alpha-lanthanum carbide(110) surface, 11.2 Å thick by PBE => D(E) averaged from about 0.2 eV below to about 0.2 eV above EF 0.376 states/eV per atom
NbC, (001) film, about 9 Å thick by PBEsol => D(E) averaged from about 0.2 eV below to about 0.2 eV above EF 0.404 states/eV per atom
Nb2PdS6 (space group C2/m, #12), sheet, 1 monolayer by rev-vdW-DF2 => D(E) averaged from about 0.2 eV below to about 0.2 eV above EF 0.171 states/eV per atom
rock-salt indium(III) phosphide(110) surface (space group Fm-3m, #225), 9.7 Å thick by rev-vdW-DF2 => D(E) averaged from about 0.2 eV below to about 0.2 eV above EF 0.551 states/eV per atom